First-principles data

compound  space group  functional  atomic volume [A^3/atom]
TiIrHgAl  F-43m  BLYP  17.2
Pb3S2Se  P4/mmm  PBEsol  26.6